First-principles data

| Compound | Symmetry | System | Theory | Remark | Relative formation energy of Sn (most stable site = 0) under extreme Co-rich conditions, at which a native defect forms at no energy cost [eV] | Relative formation energy of Sn (most stable site = 0) under extreme Si-rich conditions, at which a native defect forms at no energy cost [eV] | Formation energy relative to the most stable Sn site, at the midpoint of the chemical potential range [eV] |
|---|---|---|---|---|---|---|---|
| cubic CoSi2 | Fm-3m, No. 225 | one excess Sn atom, occupying a Si site after displacing its Si atom | DFT (r2SCAN) | not checked against measurements; a lower pair with a displaced host atom isn't counted | 1.76 | 1.29 | 1.52 |